Calculated properties

Within HSE06 (relaxed in HSE06), an interstitial O2 molecule in amorphous In-Ga oxide (In:Ga = 1:5) (remark: a learned potential made the glass; not checked against measurements, and a related check on crystals missed) is found to have a standard deviation among sites neighboring voids of the 0/-2 charge-state transition level of 0.14 eV, a standard deviation among sites neighboring voids of the 0/-1 charge-state transition level of 0.30 eV and a standard deviation among sites neighboring voids of the -1/-2 charge-state transition level of 0.12 eV.